First-principles data

SrCuGa4 in Cmcm by r²SCAN => permittivity at 633 nm (ε1) -21, permittivity at 633 nm (ε2) 26
Sc2Ag2Ga3 in Cmcm by r²SCAN => permittivity at 633 nm (ε1) -1.9, permittivity at 633 nm (ε2) 20
YMg5Ni in Cmcm by r²SCAN => permittivity at 633 nm (ε1) -15, permittivity at 633 nm (ε2) 21
LaNi2Al5 in Immm by r²SCAN => permittivity at 633 nm (ε1) 4.6, permittivity at 633 nm (ε2) 23
Ca2IrPt3Al4 in P-4m2 by r²SCAN => permittivity at 633 nm (ε1) -7.0, permittivity at 633 nm (ε2) 16
Ti2Ni2Ir2GaAl in P-4m2 by r²SCAN => permittivity at 633 nm (ε1) 9.4, permittivity at 633 nm (ε2) 25
Sc4Au5In in P4/mmm by r²SCAN => permittivity at 633 nm (ε1) -4.7, permittivity at 633 nm (ε2) 12
Pd2Au3In2 in C2/m by r²SCAN => permittivity at 633 nm (ε1) -10, permittivity at 633 nm (ε2) 11